r²SCAN+D3(BJ)-ATM gives Mg2TeO5 (Cmcm) a heat of formation of -2.11 eV per atom.
PBEsol+D3 predicts that Na₂SbO₃F (I4mm) has a heat of formation of -1.89 eV per atom.
B1WC gives Sr₂CN₂F₂ (P3̄m1) a calculated E_gap of 5.11 eV.
GGA-PBEsol gives Ag₄PdRh (Pmmm) a volume per atom of 15.7 Å3/atom.